Computed values

the reaction Hacac* → acac* + H* on Al/Ir-terminated IrAl(110) (Hacac: acetylacetone (enol), acac: acetylacetonate) was studied in RPBE//rev-vdW-DF2 (remark: the reactant is unbound in this method, so this means little), where its forward activation barrier from the adsorbed reactant equals 0.46 eV.